DFT results

- monoclinic TaSnSSe3 (No. 6): rVV10 lowest q = 0 optical phonon frequency ν_opt (minus sign if imaginary) -28.37 1/cm
- In5N3P2 (R3m): LDA (remark: doubtful: it includes the strain energy of another functional's geometry) formation energy from the elements -0.05 eV/atom
- AgHg2I5 (P1), neutral I vacancy (site 4 of 5), 32-atom cell, from the pure elements: WC (remark: doubtful: it includes the strain energy of another functional's geometry) E_f 1.55 eV
- monoclinic VSn2S5Se (No. 8), 2D slab, 1-layer: r2SCAN+D3(BJ) net spin moment 0.11 μB per atom
- orthorhombic LaAuInGa2 (No. 44): PET-OMat-S (machine-learned potential) lowest q = 0 optical phonon frequency ν_opt (minus sign if imaginary) 38.82 1/cm
- 4Hc-TaSe2 (P63mc), Te substituting for Se (site 2 of 4), 1 in 24: r2SCAN+D3(BJ) energy of substitution 0.86 eV
- L10 PtMn, Ta-on-Mn substitution, 1 of 16 replaced: AM05 spin polarisation of the electronic states near the Fermi level -5.55 %, total spin moment ms of the cell 4.056 μB, largest single-site spin moment (m_max) 3.488 μB
- rhombohedral Bi2SSe2 (No. 160): HSE06+D3 calculated minimum direct band gap 1.257 eV, hole effective mass (harmonic mean over directions) 0.946 mₑ
- orthorhombic ordered Si0.5Ge0.25Sn0.25 (No. 25), neutral vacant Ge site (next to 4 Si), 32-atom supercell, referenced to the pure elements: HSE06 (remark: doubtful: it includes the strain energy of another functional's geometry) E_f 3.81 eV
- trigonal In2Ga2SSe3 (No. 156), Zn-on-In substitution (next to 1 In and 3 S), 1 of 8 replaced: LDA (remark: doubtful: it includes the strain energy of another functional's geometry) energy of substitution 0.42 eV
- cubic SrAuP (No. 198), (001) slab, 13.1 Å thick film: HISS calculated minimum direct band gap 1.150 eV
- trigonal Hf6NS (No. 163), neutral vacant S site, 32-atom host supercell: PBEsol DOS within ~0.4 eV of EF 0.599 states/eV per atom
- monoclinic La3Cu4Zn7 (No. 12): SG4 DOS within ~0.4 eV of EF 0.564 states/eV per atom
- cubic ScZr6N8 (No. 225): MS-PBEl (remark: doubtful) DOS within ~0.4 eV of EF 0.167 states/eV per atom
- tetragonal Ag2MnSnS4 (No. 121), Al-on-Sn substitution, 1 of 4 replaced: AM05 (remark: doubtful: it includes the strain energy of another functional's geometry) energy of substitution -1.43 eV
- tetragonal IrAl5 (No. 140), neutral native Ir interstitial, 48-atom host supercell: r2SCAN+SOC DOS within ~0.4 eV of EF 0.256 states/eV per atom
- merenskyite (palladium ditelluride): PBEsol DOS within ~0.4 eV of EF 0.434 states/eV per atom
- trigonal Sc6RuTe2 (No. 157), Y-on-Sc substitution (11-fold site), 1 of 18 replaced: PBEsol DOS within ~0.4 eV of EF 0.952 states/eV per atom
- geikielite (magnesium titanate) (No. 148): MN15 calculated widest gap in the density of states around EF 7.226 eV, calculated energy gap between occupied and unoccupied states 7.226 eV; vs experimental value: band gap 3.7 eV (geikielite)
- monoclinic Sr2FeTaO6 (No. 14), (010) slab, 5.6 Å thick film: PBEsol (remark: not the ground state) ionization potential (IP) 3.36 eV
- triclinic Ga2Al2N3As (No. 1), neutral vacant Ga site (site 3 of 4), 32-atom host supercell: HISS DOS within ~0.4 eV of EF 0.102 states/eV per atom
- CaIrO3-type magnesium metasilicate, (110) slab, 7.7 Å thick film: PBEsol+D3(BJ) ionization potential (IP) 5.80 eV
- tetragonal TiRh4Al5 (No. 123): r²SCAN V/N 13.8 A^3/atom
- UBiTe (P4/nmm), (101) surface, 7.8 Å film: LDA DOS within ~0.2 eV of EF 3.587 states/eV per atom, spin polarisation of the electronic states near the Fermi level 88.25 %, largest single-site spin moment (m_max) 2.494 μB
- rhombohedral CaTlTeI (No. 160), neutral vacant Ca site, 28-atom host supercell: HSE06 (remark: doubtful: the moment doesn't fit the electron count, so bands are partly filled on this k-mesh) calculated widest gap in the density of states around EF 2.349 eV, calculated energy gap between occupied and unoccupied states 0.000 eV, total spin moment ms of the cell 1.75 μB, largest single-site spin moment (m_max) 0.284 μB
- RuNi5 (Amm2): r²SCAN DOS within ~0.4 eV of EF 1.232 states/eV per atom, spin polarisation of the electronic states near the Fermi level -53.82 %, largest single-site spin moment (m_max) 1.085 μB
- orthorhombic Ta5V5Ge6 (No. 38), Sn-on-Ge substitution (site 2 of 4), 1 of 12 replaced: HSE06 (remark: doubtful: it includes the strain energy of another functional's geometry) energy of substitution 1.70 eV
- MoSi2-type Ti2Pd, W-on-Pd substitution, doped with 20% tungsten: r²SCAN DOS within ~0.4 eV of EF 0.874 states/eV per atom
- monoclinic AlGaSeSTe (No. 9): mBJ (remark: doubtful) hole effective mass (harmonic mean over directions) 1.950 mₑ
- trigonal Mo4SSe6Te (No. 156): r2SCAN+D3(BJ) lattice parameter a 3.311 angstrom, c lattice constant 26.16 angstrom
- MgSnC2O6 (R-3), neutral O vacancy, 40-atom cell: HSE06 calculated widest gap in the density of states around EF 3.804 eV, calculated energy gap between occupied and unoccupied states 3.804 eV
- tetragonal Hf3Si2 (No. 127), Mo-on-Si substitution, 1 of 12 replaced: PBEsol energy of substitution 3.50 eV